Computed values

With r²SCAN+rVV10, we obtain for tetragonal Ca8Bi5S [No. 82] a cell volume per atom of 30 Å3/atom. Calculations on Ca3ZnAl [Cmcm] with r2SCAN yield a formation energy per atom of -0.2 eV per atom. Calculations on tetragonal Y5Zn2Al [No. 140] with r2SCAN yield an Y 4d PDOS at EF (states/eV/Y atom) of 0.99, a Zn 3d PDOS at EF (states/eV/Zn atom) of 0.013 and an Al 3p PDOS at EF (states/eV/Al atom) of 0.87. With r2SCAN, we obtain for RuInSn [P4/nmm] a reflectance at a wavelength of 450 nm of 46 %, a reflectance at a wavelength of 550 nm of 40 %, a reflectance at a wavelength of 633 nm of 44 % and a reflectance at a wavelength of 650 nm of 45 %. With r²SCAN+rVV10, we obtain for trigonal La3PSe2 [No. 164] an average Bader volume per La atom of 23.1 Å3, an average Bader volume per P atom of 32.1 Å3 and an average Bader volume per Se atom of 33.2 Å3. With r2SCAN, we obtain for BiMgO2F [P21/m] a m*h (7° off [101]) of 3.7 m_0, a hole effective mass along b of 4.0 m_0 and a valence-band hole effective mass at an angle of 24° to a of 7.7 m_0. Calculations on VRh2Zn [Fm-3m] with r2SCAN yield a DOS at EF of 0.59 per eV per atom. Calculations on tetragonal CaMnSn [No. 129] with r2SCAN yield a Ca-site Vzz of 0.34 ×10²¹ V/m², a quadrupole asymmetry parameter for calcium of 0.00, an unsigned quadrupole coupling constant (QCC) of Ca of 0.331 MHz, a highest Ca NQR frequency of 0.071 MHz, a Mn-site Vzz of 0.47 ×10²¹ V/m² and a quadrupole asymmetry parameter for manganese of 0.00. Calculations on tetragonal La2Zn4InSi3 [No. 115] with r2SCAN yield a Bader partial charge averaged over La sites of 1.49 e, a Bader partial charge averaged over Zn sites of -0.10 e, a Bader partial charge averaged over In sites of -0.21 e and a Bader partial charge averaged over Si sites of -0.78 e. With r²SCAN+U+rVV10, we obtain for monoclinic MnIn2I8 [No. 12] an energy above the convex hull of 32 meV atom⁻¹, a mass per unit volume of 4.79 g/cc and a DFT+SOC formation energy of -0.634 eV per atom. With r²SCAN+rVV10 shifted to the HSE06 gap, we obtain for triclinic C12H9AgN4O3 [No. 2] a refractive index in the long-wavelength limit of 1.87, an ε∞ of 3.48, an index of refraction at 589 nm of 1.93, a long-wavelength birefringence of 0.429, a birefringence (λ = 589 nm) of 0.511 and an Abbe no. of 16. With r²SCAN+rVV10, we obtain for orthorhombic Cs2BeSnTe4 [No. 70] an energy above the convex hull of 43 meV atom⁻¹, a cohesive energy Ec of 3.10 eV per atom, a mass per unit volume of 4.65 g/cc and a DFT+SOC formation energy of -0.729 eV per atom. Calculations on LaAu4Ga4 [P42/nmc] with r2SCAN yield an interband contribution to ε2 at 0.5 eV of 83, an interband contribution to ε2 at 0.75 eV of 51, an interband contribution to ε2 at 1 eV of 43, an interband contribution to ε2 at 1.25 eV of 43, an interband contribution to ε2 at 1.5 eV of 32 and an interband contribution to ε2 at 2 eV of 24. With r²SCAN+U+rVV10, we obtain for monoclinic V3OF11 [No. 4] an in-plane electron effective mass of 18 m_0, an electron effective mass mn* (density of states) of 9.7 m_0, an effective density of states in the conduction band at 300 K of 7.6e+20 cm⁻³, an E(next same-spin CB) − E(lowest CB) of 0.00 eV, an energy of the opposite-spin conduction band minimum above the CBM of 0.09 eV and a hole effective mass of 8.6 m_0. With r2SCAN, we obtain for cubic Cr4Al13Si4 [No. 216] a fractional change in magnetic moment per fractional change in volume of 2.00 and a hydrostatic bulk modulus of 121 GPa. Calculations on TlCoCrSe3 [P21/m] with r2SCAN yield an electron mass parallel to the b-axis of 1.2 m_0, an electron effective mass along a of 2.7 m_0 and a conduction-band effective mass normal to the (001) plane of 12 m_0. With r2SCAN, we obtain for hexagonal Mg2RhGa [No. 194] a Rh 4d PDOS at EF (states/eV/Rh atom) of 0.59, a Ga 4s PDOS at EF (states/eV/Ga atom) of 0.067 and a Ga 4p PDOS at EF (states/eV/Ga atom) of 0.94. Calculations on monoclinic MgGeS3 [No. 14] with r²SCAN+rVV10 yield a compression modulus of 19 GPa. With r²SCAN+rVV10, we obtain for CaTc2O8 [P-3m1] a Ca-site Vzz of 1.98 ×10²¹ V/m², a quadrupole asymmetry parameter for calcium of 0.00, an unsigned quadrupole coupling constant (QCC) of Ca of 1.95 MHz, a highest Ca NQR frequency of 0.418 MHz, a Tc-site Vzz of 4.26 ×10²¹ V/m² and a quadrupole asymmetry parameter for technetium of 0.00. With r2SCAN, we obtain for monoclinic AgCrZrS4 [No. 8] a mh* (13° from c*) of 0.35 m_0, a hole effective mass along b of 1.3 m_0 and a valence-band hole effective mass at an angle of 13° to a of 1.9 m_0. With r2SCAN, we obtain for hexagonal Hf3CoAl3Si2 [No. 189] an interband contribution to ε2 at 3 eV of 18 and an interband contribution to ε2 at 5 eV of 12. With r2SCAN, we obtain for Co3Ru [P-6m2] a nearest-neighbour Co–Co distance of 2.46 Å and a dNN(Co–Ru) of 2.55 Å. Calculations on monoclinic C16H9ClF3N3O2 [No. 7] with r²SCAN+rVV10 yield a Bader partial charge averaged over C sites of 0.32 e, a Bader partial charge averaged over H sites of 0.14 e, a Bader partial charge averaged over O sites of -0.80 e, a Bader partial charge averaged over N sites of -0.81 e, a Bader partial charge averaged over Cl sites of -0.24 e and a Bader partial charge averaged over F sites of -0.68 e. Calculations on trigonal NaCuCdF6 [No. 163] with r2SCAN yield a Bader partial charge averaged over Na sites of 0.92 e, a Bader partial charge averaged over Cu sites of 1.75 e, a Bader partial charge averaged over Cd sites of 1.52 e and a Bader partial charge averaged over F sites of -0.70 e.